1. Ir(111) with a quarter monolayer of O adsorbed at fcc hollows in a (2×2) pattern, N atom (in N2; bonded to N, and to Ir of the surface) of reacted N2O (split into N2 (on Ir) and O (on Ir)), adsorbate coverage of 0.98 per nm²: RPBE ΔSCF on r2SCAN+rVV10 geometries (remark: other products may be lower) N 1s XPS peak position on a Fermi-referenced binding-energy scale calibrated with one measured line 400.38 eV
2. (100) HfF4 surface, ligand transfer F* + SiCl4 → Cl* + SiFCl3, which hands Cl to a top Hf atom (originally bonded to 6 F), cell area 1.52 nm²: transition-state theory on HSE06-D3(BJ)//r2SCAN+rVV10 (remark: r2SCAN+rVV10 missed its lab check on barriers) log10 of the rate per empty site in s⁻¹ for gas-phase reactant at 1 Torr crossing the barrier at 150 °C -3.7, log10 of the rate per empty site in s⁻¹ for gas-phase reactant at 1 Torr crossing the barrier at 250 °C -2.9, log10 of the rate per empty site in s⁻¹ for gas-phase reactant at 1 Torr crossing the barrier at 350 °C -2.4, log10 of the kinetic constant in s⁻¹ for the adsorbed molecule passing over the barrier at 150 °C 1.9, log10 of the kinetic constant in s⁻¹ for the adsorbed molecule passing over the barrier at 250 °C 3.7, log10 of the kinetic constant in s⁻¹ for the adsorbed molecule passing over the barrier at 350 °C 5.0
3. amorphous Al2O3 surface with an OH density of 7.2 nm⁻², reaction butanal → C4H7O* + H* (as an enolate), supercell area of 1.11 nm²: HSE06-D3(BJ)//r2SCAN+rVV10 (remark: not checked against measurements; one patch of a glass that a learned potential made; the slab has a lower form) ΔE_rxn (separated reactants → adsorbed products, surface annealed) -0.54 eV
4. ZrHfO4 (space group Pc), V_Zr, polar orthorhombic phase, Hf and Zr in alternate (001) planes, charge -1, spin 1/2, about C1 symmetry, nucleus: Hf with 7 O at 2.06 to 2.38 Å, 3.23 Å from the atom with the most spin: HSE06 (remark: the state is in doubt) N↑ − N↓ in the atom's Voronoi cell -0.003 electrons, d-orbital spin population in the atom's PAW sphere -0.002 electrons